Computed values

Compound; Space group; Case; Functional; Result
In6Pt4Ba; P-6m2, hexagonal; Pb_In center (12-fold site), 1 out of 18; optB88-vdW; density of states within about 0.4 eV of the Fermi energy 0.366 states/eV per atom
CuS2; R-3m, rhombohedral; Cu_S^0 center, 24-atom simulation cell; hybrid DFT (HSE06); density of states within about 0.4 eV of the Fermi energy 0.326 states/eV per atom
SnPd14Sb; P4/mmm, tetragonal; V_Pd^0 center (site 3 of 5), 32-atom simulation cell; DFT (LDA); density of states within about 0.4 eV of the Fermi energy 1.028 states/eV per atom
TiTa6Nb2; P-3m1; -; MS-B86bl; density of states within about 0.4 eV of the Fermi energy 1.379 states/eV per atom
Ir2CaSiGe; I4mm, tetragonal; -; vdW-DF-cx; density of states within about 0.4 eV of the Fermi energy 0.296 states/eV per atom
BaPdSn; P213; neutral H interstitial, 24-atom cell; vdW-DF3-opt2; density of states within about 0.4 eV of the Fermi energy 0.423 states/eV per atom
BaSr4Zn; P4/mmm; In substituting for Zn, 1 in 4; BEEF-vdW; density of states within about 0.4 eV of the Fermi energy 1.237 states/eV per atom
ReB2-type WB2; -; C_B center, 1 out of 16; DFT (r2SCAN); density of states within about 0.4 eV of the Fermi energy 0.150 states/eV per atom
Zn2Pd3Ti; P4/mmm, tetragonal; Ti_Zn^0 center, 24-atom simulation cell; DFT-PBEsol; "density of states within about 0.4 eV of the Fermi energy 0.635 states/eV per atom; spin polarisation in the vicinity of the Fermi level 1.13 %; cell spin magnetic moment 1.29 Bohr magnetons; maximum site-projected spin moment 0.303 Bohr magnetons"
GaCuPdY3Mg3; P-6, hexagonal; Cd_Cu center, 16.7% Cd substitution; DFT (LDA); density of states within about 0.4 eV of the Fermi energy 0.732 states/eV per atom
VMo3S6Se2; P3m1, trigonal; v_Mo^0 center (site 2 of 3), 36-atom simulation cell; optB86b-vdW; "density of states within about 0.4 eV of the Fermi energy 0.381 states/eV per atom; spin polarisation in the vicinity of the Fermi level -12.53 %; cell spin magnetic moment 2.41 Bohr magnetons; maximum site-projected spin moment 0.777 Bohr magnetons"
Al2Rh3Mo; P4/mmm, tetragonal; -; MS0; density of states within about 0.4 eV of the Fermi energy 0.382 states/eV per atom
Heusler AlCo2Ti; -; Mo_Ti center, 1 out of 8; DFT-PBEsol; "density of states within about 0.4 eV of the Fermi energy 0.582 states/eV per atom; spin polarisation in the vicinity of the Fermi level 40.84 %; cell spin magnetic moment 9.927 Bohr magnetons; maximum site-projected spin moment 0.748 Bohr magnetons"
La4CaSe5; I4/m, tetragonal; Ca_i^0 center, 30-atom simulation cell; DFT-PBEsol; density of states within about 0.4 eV of the Fermi energy 0.540 states/eV per atom
NbSe2; P-6m2, hexagonal; Sn_Se center (site 4 of 4), 1 out of 24; HSE06+D3(BJ); density of states within about 0.4 eV of the Fermi energy 0.473 states/eV per atom
Al2NiO4; I41/amd, tetragonal; Sn_Ni center, 1 out of 4; DFT-PBEsol; "density of states within about 0.4 eV of the Fermi energy 0.368 states/eV per atom; spin polarisation in the vicinity of the Fermi level -84.71 %; cell spin magnetic moment 4.345 Bohr magnetons; maximum site-projected spin moment 1.311 Bohr magnetons"
hexagonal Y3Ge5; P-62c, hexagonal; Ca_Y center, 1 out of 12; HSE03; density of states within about 0.4 eV of the Fermi energy 0.294 states/eV per atom
Ti2Al4C5; R-3m, rhombohedral; -; SCAN; density of states within about 0.4 eV of the Fermi energy 0.171 states/eV per atom
Sn2Si6C7Ge; Cm, monoclinic; Ge_Sn^0 center (site 1 of 2), 32-atom simulation cell; DFT (r2SCAN); density of states within about 0.4 eV of the Fermi energy 0.060 states/eV per atom
AlPt2TiSr; I-4m2, tetragonal; Hg_Al center, 1 out of 5; DFT-PBEsol; density of states within about 0.4 eV of the Fermi energy 0.889 states/eV per atom
Al7Cu2NiPt2; Cm, monoclinic; V_Cu^0 center (next to 5 Al and 3 Ni), 36-atom simulation cell; DFT (r2SCAN); density of states within about 0.4 eV of the Fermi energy 0.411 states/eV per atom
InTi6Sb2; P-62m, hexagonal; -; DFT-PBEsol; density of states within about 0.4 eV of the Fermi energy 0.807 states/eV per atom
B2 RuAl; Pm-3m; -; HSE12s; density of states within about 0.4 eV of the Fermi energy 0.607 states/eV per atom
V2Ti2CN3; R-3m, rhombohedral; O_N center (next to 6 V), 1 out of 12; hybrid DFT (HSE06); density of states within about 0.4 eV of the Fermi energy 0.271 states/eV per atom